Computed values

Q: What does r2SCAN+rVV10 give for AgAuSb4 [P2_1/c, monoclinic]?
A: The Ag 4d electron count per atom (filled states) is 9.7, the centre of gravity of the occupied Ag 4d states with respect to the Fermi energy is -5.54 eV, the Au 5d electron count per atom (filled states) is 9.5, the centre of gravity of the occupied Au 5d states with respect to the Fermi energy is -5.50 eV, the Sb 5s electron count per atom (filled states) is 1.8 and the centre of gravity of the occupied Sb 5s states with respect to the Fermi energy is -9.27 eV.

Task: estimate the r²SCAN result for Ti2Mn4Al3C3 [C2/c, monoclinic].
Answer: C 2p electron count per atom (filled states) 3.4 and centre of gravity of the occupied C 2p states with respect to the Fermi energy -4.54 eV

Q: What does r²SCAN give for Hf3Pt12In [P4/mmm, tetragonal]?
A: The Hf 5d electron count per atom (filled states) is 2.9, the centre of gravity of the occupied Hf 5d states with respect to the Fermi energy is -3.96 eV, the Pt 5d electron count per atom (filled states) is 9.0, the centre of gravity of the occupied Pt 5d states with respect to the Fermi energy is -3.59 eV, the In 5s electron count per atom (filled states) is 1.2 and the centre of gravity of the occupied In 5s states with respect to the Fermi energy is -6.31 eV.

Q: What does r²SCAN give for PuGa2 [P6/mmm]?
A: The Ga 4p electron count per atom (filled states) is 2.1 and the centre of gravity of the occupied Ga 4p states with respect to the Fermi energy is -2.52 eV.

Q: What does r²SCAN give for HfZr2NiAu2Al3 [Amm2, orthorhombic]?
A: The Hf 5d electron count per atom (filled states) is 3.0, the centre of gravity of the occupied Hf 5d states with respect to the Fermi energy is -2.53 eV, the Zr 4d electron count per atom (filled states) is 3.1, the centre of gravity of the occupied Zr 4d states with respect to the Fermi energy is -2.26 eV, the Ni 3d electron count per atom (filled states) is 8.8 and the centre of gravity of the occupied Ni 3d states with respect to the Fermi energy is -2.56 eV.

Task: estimate the r2SCAN+U result for SnWF6 [C2/c, monoclinic].
Answer: F 2p electron count per atom (filled states) 5.6 and DOS-weighted average of E − E_VBM over occupied F 2p states -5.24 eV

Q: What does r2SCAN+rVV10 give for KNbS4 [C2/c]?
A: The K 3p electron count per atom (filled states) is 6.0, the DOS-weighted average of E − E_VBM over occupied K 3p states is -13.08 eV, the Nb 4d electron count per atom (filled states) is 3.8, the S 3p electron count per atom (filled states) is 4.5 and the DOS-weighted average of E − E_VBM over occupied S 3p states is -2.53 eV.

Q: What does r²SCAN give for Co6Ni3Ir [P2_1/m, monoclinic]?
A: The Co 3d electron count per atom (filled states) is 7.7, the centre of gravity of the occupied Co 3d states with respect to the Fermi energy is -2.82 eV, the Ni 3d electron count per atom (filled states) is 8.8, the centre of gravity of the occupied Ni 3d states with respect to the Fermi energy is -2.40 eV, the Ir 5d electron count per atom (filled states) is 8.1 and the centre of gravity of the occupied Ir 5d states with respect to the Fermi energy is -3.74 eV.

Q: What does r2SCAN+U give for Ba2NiRuO6 [Fm-3m, cubic]?
A: The Ba 5p electron count per atom (filled states) is 5.9, the centre of gravity of the occupied Ba 5p states with respect to the Fermi energy is -10.79 eV, the Ni 3d electron count per atom (filled states) is 8.1, the centre of gravity of the occupied Ni 3d states with respect to the Fermi energy is -3.61 eV, the Ru 4d electron count per atom (filled states) is 5.5 and the centre of gravity of the occupied Ru 4d states with respect to the Fermi energy is -4.78 eV.

Task: estimate the r²SCAN result for Y4Ir4Ga [C2/m, monoclinic].
Answer: Y 4d electron count per atom (filled states) 2.0, centre of gravity of the occupied Y 4d states with respect to the Fermi energy -2.58 eV, Ir 5d electron count per atom (filled states) 8.1, centre of gravity of the occupied Ir 5d states with respect to the Fermi energy -2.74 eV, Ga 4s electron count per atom (filled states) 1.2 and centre of gravity of the occupied Ga 4s states with respect to the Fermi energy -7.28 eV

Task: estimate the r2SCAN+rVV10 result for C18H10F4N2O5Zn [P-1, triclinic].
Answer: C 2p electron count per atom (filled states) 2.6, DOS-weighted average of E − E_VBM over occupied C 2p states -5.27 eV, O 2p electron count per atom (filled states) 4.8, DOS-weighted average of E − E_VBM over occupied O 2p states -3.23 eV, F 2p electron count per atom (filled states) 5.3 and DOS-weighted average of E − E_VBM over occupied F 2p states -6.05 eV

Task: estimate the r²SCAN result for YMoN3 [P2_1/m, monoclinic].
Answer: Y 4d electron count per atom (filled states) 1.3, DOS-weighted average of E − E_VBM over occupied Y 4d states -2.66 eV, Mo 4d electron count per atom (filled states) 3.7, DOS-weighted average of E − E_VBM over occupied Mo 4d states -3.90 eV, N 2p electron count per atom (filled states) 4.0 and DOS-weighted average of E − E_VBM over occupied N 2p states -2.46 eV

Q: What does r2SCAN+rVV10 give for CuCoMnTe3 [P21/m]?
A: The Te 5s electron count per atom (filled states) is 1.9, the centre of gravity of the occupied Te 5s states with respect to the Fermi energy is -11.41 eV, the Te 5p electron count per atom (filled states) is 4.5 and the centre of gravity of the occupied Te 5p states with respect to the Fermi energy is -3.03 eV.

Task: estimate the r²SCAN result for HfIrAuZn [I-4m2, tetragonal].
Answer: Zn 3d electron count per atom (filled states) 9.9 and centre of gravity of the occupied Zn 3d states with respect to the Fermi energy -7.99 eV

Q: What does r²SCAN give for La2Ag5Zn5 [Pmmm]?
A: The La 5d electron count per atom (filled states) is 2.6, the centre of gravity of the occupied La 5d states with respect to the Fermi energy is -2.00 eV, the La 4f electron count per atom (filled states) is 0.2, the centre of gravity of the occupied La 4f states with respect to the Fermi energy is -1.75 eV, the Ag 4d electron count per atom (filled states) is 9.8 and the centre of gravity of the occupied Ag 4d states with respect to the Fermi energy is -5.08 eV.

Q: What does r²SCAN give for Sr2ZnIn [P4/mmm, tetragonal]?
A: The Zn 3d electron count per atom (filled states) is 10, the centre of gravity of the occupied Zn 3d states with respect to the Fermi energy is -7.17 eV, the In 5s electron count per atom (filled states) is 1.7, the centre of gravity of the occupied In 5s states with respect to the Fermi energy is -5.08 eV, the In 5p electron count per atom (filled states) is 3.2 and the centre of gravity of the occupied In 5p states with respect to the Fermi energy is -1.00 eV.

Task: estimate the r²SCAN result for HfZr4C5 [I4/mmm, tetragonal].
Answer: Hf 5d electron count per atom (filled states) 2.7, Zr 4d electron count per atom (filled states) 2.7, C 2p electron count per atom (filled states) 3.3 and centre of gravity of the occupied C 2p states with respect to the Fermi energy -2.61 eV

Q: What does r2SCAN+U give for CaNi2O4 [P2/c]?
A: The Ni 3d electron count per atom (filled states) is 8.1, the DOS-weighted average of E − E_VBM over occupied Ni 3d states is -3.57 eV, the O 2p electron count per atom (filled states) is 5.1 and the DOS-weighted average of E − E_VBM over occupied O 2p states is -3.26 eV.

Q: What does r²SCAN give for PdF2-type MgF2?
A: The F 2p electron count per atom (filled states) is 5.8 and the DOS-weighted average of E − E_VBM over occupied F 2p states is -1.64 eV.

Task: estimate the r2SCAN+rVV10 result for Ba4InI2Br [P2/m, monoclinic].
Answer: Ba 5p electron count per atom (filled states) 6.0, centre of gravity of the occupied Ba 5p states with respect to the Fermi energy -14.78 eV, In 5s electron count per atom (filled states) 1.6, centre of gravity of the occupied In 5s states with respect to the Fermi energy -4.69 eV, In 5p electron count per atom (filled states) 3.7 and centre of gravity of the occupied In 5p states with respect to the Fermi energy -0.57 eV

Task: estimate the r²SCAN result for Cs2Sc2Sb2O7 [P-3m1].
Answer: Sb 5p electron count per atom (filled states) 1.6, DOS-weighted average of E − E_VBM over occupied Sb 5p states -2.67 eV, O 2p electron count per atom (filled states) 5.0 and DOS-weighted average of E − E_VBM over occupied O 2p states -1.85 eV

Q: What does r²SCAN give for Zr2Pd4In3 [P-3m1, trigonal]?
A: The In 5p electron count per atom (filled states) is 2.3 and the centre of gravity of the occupied In 5p states with respect to the Fermi energy is -3.28 eV.

Q: What does r²SCAN give for Mg8Ni2Pt [C2/m, monoclinic]?
A: The Ni 3d electron count per atom (filled states) is 9.2, the centre of gravity of the occupied Ni 3d states with respect to the Fermi energy is -1.47 eV, the Pt 5d electron count per atom (filled states) is 9.5 and the centre of gravity of the occupied Pt 5d states with respect to the Fermi energy is -3.39 eV.

Q: What does r²SCAN give for LaSc5Rh4 [P4/mmm, tetragonal]?
A: The La 5d electron count per atom (filled states) is 2.7, the centre of gravity of the occupied La 5d states with respect to the Fermi energy is -1.06 eV, the La 4f electron count per atom (filled states) is 0.1, the centre of gravity of the occupied La 4f states with respect to the Fermi energy is -0.59 eV, the Sc 3d electron count per atom (filled states) is 1.7 and the centre of gravity of the occupied Sc 3d states with respect to the Fermi energy is -2.41 eV.